r²SCAN+rVV10 predicts that amorphous Zn65In14Ge13Si8 oxide (remark: a learned potential made the glass; this method failed its lab check; its conductivities tend to be low) has a thermal conductivity (Allen-Feldman, 600 K) of 0.800 W/(m·K). r²SCAN+rVV10 predicts that an amorphous solid of 25.7% As, 4.3% Ge, 11.4% Pb, 58.6% Se by atoms (remark: a learned potential made the glass; this method failed its lab check; its conductivities tend to be low) has a thermal conductivity (Allen-Feldman, 600 K) of 0.154 W/(m·K). r²SCAN+rVV10 predicts that amorphous 83.7SiO<sub>2</sub>·16.3Al<sub>2</sub>O<sub>3</sub> (remark: a learned potential made the glass; this method failed its lab check; its conductivities tend to be low) has a thermal conductivity (Allen-Feldman, 600 K) of 1.14 W/(m·K). r²SCAN+rVV10 predicts that amorphous 36.7Ta<sub>2</sub>O<sub>5</sub>·30Al<sub>2</sub>O<sub>3</sub>·21.7HfO<sub>2</sub>·11.7SiO<sub>2</sub> (remark: a learned potential made the glass; this method failed its lab check; its conductivities tend to be low) has a thermal conductivity (Allen-Feldman, 100 K) of 0.351 W/(m·K), a thermal conductivity (Allen-Feldman, 150 K) of 0.486 W/(m·K), a thermal conductivity (Allen-Feldman, 200 K) of 0.585 W/(m·K), a thermal conductivity (Allen-Feldman, 250 K) of 0.660 W/(m·K), a thermal conductivity (Allen-Feldman, 400 K) of 0.790 W/(m·K) and a thermal conductivity (Allen-Feldman, 500 K) of 0.834 W/(m·K). r²SCAN+rVV10 gives amorphous 44ZnO·30.4GeO<sub>2</sub>·20.9WO<sub>3</sub>·4.7Ga<sub>2</sub>O<sub>3</sub> (remark: a learned potential made the glass; this method failed its lab check; its conductivities tend to be low) a thermal conductivity (Allen-Feldman, 600 K) of 0.692 W/(m·K). r²SCAN+rVV10 gives amorphous 76.5HfO<sub>2</sub>·23.5Nb<sub>2</sub>O<sub>5</sub> (remark: a learned potential made the glass; this method failed its lab check; its conductivities tend to be low) a thermal conductivity (Allen-Feldman, 600 K) of 0.940 W/(m·K). r²SCAN+rVV10 predicts that amorphous Ge<sub>8</sub>Sb<sub>39</sub>Te<sub>53</sub> (remark: a learned potential made the glass; this method failed its lab check; its conductivities tend to be low) has a thermal conductivity (Allen-Feldman, 600 K) of 0.161 W/(m·K). r²SCAN+rVV10 predicts that amorphous 73.4SnO<sub>2</sub>·13.9Ga<sub>2</sub>O<sub>3</sub>·12.7Al<sub>2</sub>O<sub>3</sub> (remark: a learned potential made the glass; this method failed its lab check; its conductivities tend to be low) has a thermal conductivity (Allen-Feldman, 600 K) of 0.990 W/(m·K). r²SCAN+rVV10 gives amorphous C50H31Si19 at 1.668 g/cm³ (remark: a learned potential made the glass; this method failed its lab check; its conductivities tend to be low) a thermal conductivity (Allen-Feldman, 100 K) of 0.276 W/(m·K), a thermal conductivity (Allen-Feldman, 150 K) of 0.391 W/(m·K), a thermal conductivity (Allen-Feldman, 200 K) of 0.470 W/(m·K), a thermal conductivity (Allen-Feldman, 250 K) of 0.525 W/(m·K), a thermal conductivity (Allen-Feldman, 400 K) of 0.613 W/(m·K) and a thermal conductivity (Allen-Feldman, 500 K) of 0.641 W/(m·K). r²SCAN+rVV10 predicts that amorphous Ge<sub>15</sub>As<sub>21</sub>Te<sub>64</sub> (remark: a learned potential made the glass; this method failed its lab check; its conductivities tend to be low) has a thermal conductivity (Allen-Feldman, 100 K) of 0.123 W/(m·K), a thermal conductivity (Allen-Feldman, 150 K) of 0.127 W/(m·K), a thermal conductivity (Allen-Feldman, 200 K) of 0.129 W/(m·K), a thermal conductivity (Allen-Feldman, 250 K) of 0.130 W/(m·K), a thermal conductivity (Allen-Feldman, 400 K) of 0.131 W/(m·K) and a thermal conductivity (Allen-Feldman, 500 K) of 0.131 W/(m·K). r²SCAN+rVV10 predicts that amorphous Si<sub>0.83</sub>Al<sub>0.17</sub>O<sub>1.775</sub>N<sub>0.093</sub> (remark: a learned potential made the glass; this method failed its lab check; its conductivities tend to be low) has a thermal conductivity (Allen-Feldman, 100 K) of 0.451 W/(m·K), a thermal conductivity (Allen-Feldman, 150 K) of 0.647 W/(m·K), a thermal conductivity (Allen-Feldman, 200 K) of 0.786 W/(m·K), a thermal conductivity (Allen-Feldman, 250 K) of 0.887 W/(m·K), a thermal conductivity (Allen-Feldman, 400 K) of 1.07 W/(m·K) and a thermal conductivity (Allen-Feldman, 500 K) of 1.13 W/(m·K). r²SCAN+rVV10 gives amorphous Ge<sub>24</sub>As<sub>37</sub>Se<sub>39</sub> (remark: a learned potential made the glass; this method failed its lab check; its conductivities tend to be low) a thermal conductivity (Allen-Feldman, 100 K) of 0.149 W/(m·K), a thermal conductivity (Allen-Feldman, 150 K) of 0.160 W/(m·K), a thermal conductivity (Allen-Feldman, 200 K) of 0.165 W/(m·K), a thermal conductivity (Allen-Feldman, 250 K) of 0.167 W/(m·K), a thermal conductivity (Allen-Feldman, 400 K) of 0.170 W/(m·K) and a thermal conductivity (Allen-Feldman, 500 K) of 0.170 W/(m·K).